Q: What does DFT-r2SCAN give for bcc Mo Σ5 (001) twist grain boundary containing Si (replacing the least crowded molybdenum atom, one solute atom for every 0.99 nm²) (remark: this method missed its lab check)?
A: The E_seg relative to a substitutional site in bulk Mo (negative if bound) is -0.05 eV.